| formula | symmetry | method | bulk modulus B [GPa] |
|---|---|---|---|
| HfTa2Ir2B2 | Cmmm, #65 | r2SCAN meta-GGA | 275 |
| Ca3SiN3 | R-3 | r2SCAN meta-GGA | 91 |
| lutetium orthotantalate (LuTaO4) | I41/amd, #141 | r2SCAN meta-GGA | 149 |
| U2IrC2 | I4/mmm | r2SCAN meta-GGA | 180 |
| Gd2NiCu3 | Pmc21, #26 | DFT (PBE) | 81 |
| Ca2EuWO6 | R3, #146 | r2SCAN meta-GGA | 123 |
| NbNiPt | P42nm, #102 | r2SCAN meta-GGA | 232 |
| Li2SrEuP2 | P-3m1 | r2SCAN meta-GGA | 49 |
| dithallium oxide (Tl2O) | P63mc, #186 | r2SCAN+rVV10 | 29 |
| Be2SbO2 | P21/c | r2SCAN+rVV10 | 56 |
| V3Mo2GaC4 | P63/mmc, #194 | r2SCAN meta-GGA | 258 |
| Re4CoIr | Amm2, #38 | r2SCAN meta-GGA | 360 |